Crystal; Space group; Functional; Result
UPtGa5; P4/mmm, tetragonal; r2SCAN; "U 6d partial density of states at the Fermi level per eV per U atom 0.33; U 5f partial density of states at the Fermi level per eV per U atom 1.34; Pt 5d partial density of states at the Fermi level per eV per Pt atom 0.19; Ga 4s partial density of states at the Fermi level per eV per Ga atom 0.030; Ga 4p partial density of states at the Fermi level per eV per Ga atom 0.16"
BaAu2Al; P63/mmc, hexagonal; r2SCAN; "Ba 5d partial density of states at the Fermi level per eV per Ba atom 0.47; Au 5d partial density of states at the Fermi level per eV per Au atom 0.074; Al 3p partial density of states at the Fermi level per eV per Al atom 0.60"
Y3RhIr2In3; P-62m, hexagonal; r2SCAN; "Y 4d partial density of states at the Fermi level per eV per Y atom 0.63; Rh 4d partial density of states at the Fermi level per eV per Rh atom 0.52; Ir 5d partial density of states at the Fermi level per eV per Ir atom 0.42; In 5s partial density of states at the Fermi level per eV per In atom 0.042; In 5p partial density of states at the Fermi level per eV per In atom 0.55"
CoSi; P21/c; r2SCAN; "Co 3d partial density of states at the Fermi level per eV per Co atom 0.15; Si 3p partial density of states at the Fermi level per eV per Si atom 0.028"
PrMg12; I4/mmm, tetragonal; r2SCAN; Pr 5d partial density of states at the Fermi level per eV per Pr atom 1.16
Au10ZnIn6; C2/m, monoclinic; r2SCAN; "Au 5d partial density of states at the Fermi level per eV per Au atom 0.072; Zn 3d partial density of states at the Fermi level per eV per Zn atom 0.005; In 5s partial density of states at the Fermi level per eV per In atom 0.13; In 5p partial density of states at the Fermi level per eV per In atom 0.34"
MgPt5Si; P4/mmm, tetragonal; r2SCAN; "Pt 5d partial density of states at the Fermi level per eV per Pt atom 0.61; Si 3p partial density of states at the Fermi level per eV per Si atom 0.31"
BaAu12Ga6; R-3m, rhombohedral; r2SCAN; "Ba 5d partial density of states at the Fermi level per eV per Ba atom 0.46; Au 5d partial density of states at the Fermi level per eV per Au atom 0.10; Ga 4s partial density of states at the Fermi level per eV per Ga atom 0.084; Ga 4p partial density of states at the Fermi level per eV per Ga atom 0.37"
YPSe; Pnma, orthorhombic; r2SCAN; "Y 4d partial density of states at the Fermi level per eV per Y atom 0.003; P 3p partial density of states at the Fermi level per eV per P atom 0.008; Se 4p partial density of states at the Fermi level per eV per Se atom 0.008"
ScInO; R-3m; r2SCAN; "Sc 3d partial density of states at the Fermi level per eV per Sc atom 0.53; In 5s partial density of states at the Fermi level per eV per In atom 0.10; In 5p partial density of states at the Fermi level per eV per In atom 0.57; O 2p partial density of states at the Fermi level per eV per O atom 0.031"
Y6Bi3SbTe2; C2/m; r2SCAN+rVV10; "Y 4d partial density of states at the Fermi level per eV per Y atom 0.50; Bi 6s partial density of states at the Fermi level per eV per Bi atom 0.003; Bi 6p partial density of states at the Fermi level per eV per Bi atom 0.082; Sb 5s partial density of states at the Fermi level per eV per Sb atom 0.003; Sb 5p partial density of states at the Fermi level per eV per Sb atom 0.066; Te 5s partial density of states at the Fermi level per eV per Te atom 0.004"
La8Co4Au; C2/m, monoclinic; r2SCAN; "La 5d partial density of states at the Fermi level per eV per La atom 0.80; La 4f partial density of states at the Fermi level per eV per La atom 0.057; Co 3d partial density of states at the Fermi level per eV per Co atom 0.30; Au 5d partial density of states at the Fermi level per eV per Au atom 0.067"
GaAl2B28; P1; r2SCAN; "Ga 4s partial density of states at the Fermi level per eV per Ga atom 0.31; Ga 4p partial density of states at the Fermi level per eV per Ga atom 0.046; Al 3p partial density of states at the Fermi level per eV per Al atom 0.012; B 2p partial density of states at the Fermi level per eV per B atom 0.016"
Pd14AgSb; P4/mmm, tetragonal; r2SCAN; "Pd 4d partial density of states at the Fermi level per eV per Pd atom 1.23; Ag 4d partial density of states at the Fermi level per eV per Ag atom 0.081; Sb 5s partial density of states at the Fermi level per eV per Sb atom 0.086; Sb 5p partial density of states at the Fermi level per eV per Sb atom 0.29"
Hf3Rh4Zn; R-3m, rhombohedral; r2SCAN; "Hf 5d partial density of states at the Fermi level per eV per Hf atom 0.58; Rh 4d partial density of states at the Fermi level per eV per Rh atom 0.77; Zn 3d partial density of states at the Fermi level per eV per Zn atom 0.008"
LiRuIn2; Fm-3m, cubic; r2SCAN; "Ru 4d partial density of states at the Fermi level per eV per Ru atom 1.11; In 5s partial density of states at the Fermi level per eV per In atom 0.034; In 5p partial density of states at the Fermi level per eV per In atom 0.33"